Calculated properties

hexagonal 2H-MoTe2 (P63/mmc) with Mo sites 4.17% occupied by Ti (5.4×10²⁰ dopants/cm³) (bulk layered crystal, periodic array of neutral dopants, at the undoped r2SCAN+rVV10 lattice, a competing form, site symmetry -6m2) was studied in r²SCAN+rVV10 (remark: not checked against measurements), where its relative energy versus the ground-state form with site point symmetry mm2 equals 0.06 eV, its avg. NN bond length at the Ti atom equals 2.746 Å, its displacement of the Ti atom from its ideal lattice site equals 0.00 Å and its total magnetization per dopant atom equals 1.95 μB. Within DFT-r2SCAN, indium-doped Si3Ge (P-4m2) containing 1.9×10²⁰ cm⁻³ of substitutional In_Si (0.521% of that sublattice) (ordered alloy, periodic array of neutral dopants, site beside 2 Si and 2 Ge, at the undoped r2SCAN lattice, a competing form, moved to the site beside 4 Si, site symmetry -42m) (remark: not checked against measurements) is found to have a relative energy versus the ground-state form with site point symmetry mm2 of 0.18 eV, an avg. NN bond length at the In atom of 2.522 Å and a displacement of the In atom from its ideal lattice site of 0.00 Å.